DFT results

[r2SCAN+U] KCoCl3 (Pnma): formation enthalpy = -1.53 eV atom⁻¹
[PBEsol] CeMg8Zn (C2/m): log₁₀ T_Kondo (in K) = 3.3, probability of the Ce 4f⁰ configuration (Kondo model) = 27 %, mean 4f hybridization function Δ(E) between EF − 3 eV and EF = 114 meV
[r2SCAN+rVV10] Ta2NS2 (P-3m1): calculated electronic band gap = 0.00 eV
[r²SCAN] PbFCl-type EuBrF (P4/nmm): calculated density = 6.45 g/cc, E_hull (compound itself excluded from the hull) = -59 meV per atom, cohesive energy (E_coh) = 4.75 eV atom⁻¹
[r²SCAN] LuFe4P2 (P42/mnm): calculated density = 8.10 g/cc, E_hull (compound itself excluded from the hull) = 34 meV per atom, cohesive energy (E_coh) = 4.88 eV atom⁻¹, density of states at the Fermi energy = 0.54 per eV per atom
[HSEsol] BaSrAg4Se4 (P4/mmm): calculated electronic band gap = 1.33 eV
[PBE] CsNdTe2 (P63/mmc) (remark: 4f levels left out): calculated electronic band gap = 1.34 eV
[r²SCAN] KIrGe3 (I4mm): Ge p partial density of states at the Fermi level = 0.285 per eV per atom of any kind
[PBE] delta-TiCu: calculated density = 6.45 g/cc, E_hull (compound itself excluded from the hull) = 94 meV per atom, cohesive energy (E_coh) = 4.46 eV atom⁻¹, density of states at the Fermi energy = 1.34 per eV per atom; vs measured: TiCu (amorphous): density = 6.25 g/cm³
[r²SCAN] ordered Ba0.5Sr0.5SiO3 (P21): shear modulus G = 33 GPa, E = 84 GPa
[r²SCAN] Ag3BO3-II (R-3c): bulk modulus B0 = 76 GPa
[r²SCAN] AgZrF6 (I4/mmm): calculated density = 3.45 g/cc, E_hull (compound itself excluded from the hull) = 79 meV per atom, cohesive energy (E_coh) = 4.68 eV atom⁻¹
[r2SCAN+rVV10] Rb2SrMgBi2 (Pmc21): shear modulus G = 14 GPa, E = 34 GPa
[DD-RSH-CAM with spin-orbit coupling] NaMgAs (P4/nmm): calculated electronic band gap = 2.12 eV
[r²SCAN] NaRhF6 (I-4m2): site magnetic moment (max.) = 0.98 μB, volume magnetization μ0M = 0.00 T, E(lowest non-FM order) − E(FM) = -10 meV per magnetic atom
[r2SCAN+U] Fe2O(BO3) warwickite (P21/c): magnetic moment per atom = 0.00 μ_B/atom
[HSE06] AuI2Cl (P21/m): calculated smallest direct gap = 1.80 eV
[PBEsol] V5RuGa2 (P-4m2): magnetic moment per atom = 0.00 μ_B/atom
[r²SCAN] half-Heusler GdPtBi: bulk modulus B0 = 95 GPa
[r2SCAN+rVV10] Na2LaGdTe4 (Cccm): site magnetic moment (max.) = 7.03 μB, volume magnetization μ0M = 0.00 T, E(lowest non-FM order) − E(FM) = -5 meV per magnetic atom
[r²SCAN] Ca7Fe2O10 (R-3m): calculated density = 3.64 g/cc, E_hull (compound itself excluded from the hull) = 36 meV per atom, cohesive energy (E_coh) = 5.56 eV atom⁻¹
[r²SCAN] Gd5Rh3 (P63/mcm): formation enthalpy = -0.64 eV atom⁻¹
[r2SCAN+rVV10] Mn2ON (Cm): site magnetic moment (max.) = 3.66 μB, volume magnetization μ0M = 0.00 T, magnitude of the spin polarization at the Fermi level = 0.0 %, E(lowest non-FM order) − E(FM) = -177.7 meV per magnetic atom
[r²SCAN] Cr2VO5 (Cc): formation enthalpy = -2.48 eV atom⁻¹